Calculated properties

Crystal & Space group & Case & Theory & Remark & Result \\
\hline
PdPtGe & P31m, trigonal & - & r2SCAN & - & lattice constant a 6.590 Å; lattice constant c 3.676 Å \\
In$_{8}$Se$_{5}$S$_{3}$ & Cm, monoclinic & - & rev-vdW-DF2 & - & formation energy -0.5 eV per atom \\
MnRuIr$_{4}$ & P2/m, monoclinic & - & PBEsol+DMFT & - & largest lasting moment of a d shell in the paramagnet 1.850 μB; largest instantaneous moment of a d shell 2.671 μB; mass enhancement of the quasiparticles 2.216 \\
K$_{2}$AuSb & Cmcm, orthorhombic & - & evGW@r2SCAN & - & theoretical widest gap near the Fermi level 1.615 eV; theoretical gap between filled and empty levels 1.615 eV \\
TaMnCoGa & F$\bar{4}$3m, cubic & - & MACE-MPA-0 (machine-learned potential) & - & longitudinal speed of sound in a polycrystal 5.333 km/s; transverse speed of sound in a polycrystal 2.792 km/s; elastic Debye temperature 392.3 K \\
Pd$_{3}$B & Pnma, orthorhombic & Cu$_{Pd}$ (13-fold site), 1 in every 24 substituted & PET-OMat-S (machine-learned potential) & - & substitution energy 0.4 eV \\
IrPt$_{3}$Ge$_{4}$ & Pm, monoclinic & V$_{Pt}^{×}$ (site 1 of 3), 32-site supercell & PBEsol & - & density of states within about 0.4 eV of the Fermi level 0.276 states/eV per atom \\
Au$_{2}$In$_{2}$BiSb & P$\bar{4}$m2, tetragonal & V$_{In}^{×}$ (site 1 of 2), 24-site supercell & r2SCAN & - & mean outward shift of the defect site's first shell of neighbours 0.067 Å; largest shift of a host atom 0.255 Å \\
As$_{2}$Se$_{3}$ & C2/m, monoclinic & B$_{As}$ (6-fold site), 1 in every 12 substituted & HSE06 & doubtful: it includes the strain energy of another functional's geometry & substitution energy 0.7 eV \\
β-BiNbO$_{4}$ & - & Ag$_{Bi}$ (6-fold site), 1 in every 4 substituted & r2SCAN+D3(BJ)-ATM & - & substitution energy 4.5 eV \\
In$_{5}$Te$_{6}$ & C2/m, monoclinic & - & r2SCAN & - & density of states within about 0.4 eV of the Fermi level 0.258 states/eV per atom \\
Zr3TiAs4 & P3m1 & neutral Ti vacancy, 32-atom cell & r2SCAN & - & density of states within about 0.4 eV of the Fermi level 0.422 states/eV per atom \\